Simulation summary

* ZnAlAsSe in R3m: MACE-MPA-0 (machine-learned potential) V/N 23.5 Å³/atom
* AgBHg2S4 in Pmn21, gold-for-mercury substitution (AuHg), 1 in 8: HSE06 hybrid DFT theoretical largest energy gap near the Fermi level 1.515 eV, theoretical HOMO-LUMO gap 0.000 eV
* barium strontium niobium oxide Ba3Sr2Nb4O15 in P3m1: N12 (remark: doubtful: it includes the strain energy of another functional's geometry) E_mix (ref. Ba5Nb4O15 and Sr5Nb4O15, both P-3m1) 8.455 meV per atom
* SrRu2GeP in I4mm, Co substituting for Ru, 1 in 10: r2SCAN meta-GGA DOS near EF (about ±0.4 eV) 0.398 states/eV per atom
* O9Te4 in R-3, antimony-for-tellurium substitution (SbTe) (6-fold site), 1 in 8: RS-DDH (remark: doubtful) total spin magnetic moment of the cell 0.250 μ_B, maximum spin magnetic moment on a single atom 0.018 μ_B
* Ni5Al3 intermetallic in Pbam, (100) slab, 9.9 Å film: r2SCAN meta-GGA E_surf 2.38 J m-2
* ordered Si0.5Ge0.5 (100) in C2, 7.9 Å film, hydrogen-capped: HSE06 hybrid DFT ionization potential (IP) 5.42 eV
* ordered KInAs0.75P0.25 in P1: HSE06 hybrid DFT mean nearest-neighbour (NN) distance of arsenic for a coordination number of 3 2.740 Å
* ordered ScTiCu4In0.5Ga1.5 in I4/mmm: DFT (PBEsol) net magnetic moment μ 0.06 μB/atom
* gamma-O2Te in P212121, hydrogen-for-oxygen substitution (HO) (next to 1 Te), 1 in 16: HSE06 hybrid DFT theoretical largest energy gap near the Fermi level 1.841 eV, theoretical HOMO-LUMO gap 1.150 eV, total spin magnetic moment of the cell 1 μ_B, maximum spin magnetic moment on a single atom 0.390 μ_B; vs expt.: undoped O2Te (α, P41212): optical gap = 3.75 eV
* Tl5Br4I in C2/m, (100) surface, 13.5 Å film: r2SCAN-L conduction band minimum below the vacuum level 2.76 eV
* tin germanide SnGe2 in Imma, (001) slab, 12.0 Å film, hydrogen-capped: HSE06 hybrid DFT conduction band minimum below the vacuum level 3.83 eV
* SrAg2Bi2 intermetallic in P4/nmm, (100) slab, 4.7 Å film: DFT (PBEsol) DOS near EF (about ±0.2 eV) 0.309 states/eV per atom
* ZnBi2F8 in C2/m: PET-MAD-S 1.6 (machine-learned potential) compression modulus 73 GPa
* aluminum chloride AlCl3 in R-3, freestanding sheet, 4 layers: optB88-vdW theoretical bandgap 5.55 eV
* Se2Te5Zn7 in Cm, bromine-for-tellurium substitution (BrTe) (site 5 of 5), 1 in 15: r2SCAN+D4 substitution energy 1.06 eV